Simulation summary

With r2SCAN with half a core hole, we obtain for an O atom (neighbours Ga at 1.89 Å (which has 3 O), Ga at 1.98 Å (5 O), Ga at 2.06 Å (5 O); 3.02 Å from the defect) at an O vacancy (charge 0; the missing O was bonded to 3 Ga and 1 Zn; nearest metals Ga at 1.4 Å, Ga at 1.8 Å, Zn at 2.6 Å, Ga at 2.8 Å and Ga at 3.5 Å) in amorphous Ga-Zn-O with Ga:Zn = 5:1 (1 eV line broadening, absolute energy scale set by the measured peak of ZnO) (remark: such values missed their lab check; a learned potential made the glass; includes a lasting rearrangement of the glass) a rising-edge energy at 0.25 Mb in the O K-edge absorption spectrum of 531.86 eV, an O K-edge XAS intensity-weighted average energy (IWAE, 528–548 eV) of 539.04 eV, an oxygen K-edge absorption peak energy (1st of 3 peaks) of 535.7 eV, an energy of the 2nd of 3 peaks in the O K-edge XANES of 539.5 eV and an oxygen K-edge NEXAFS peak position (3rd peak out of 3) of 546.5 eV.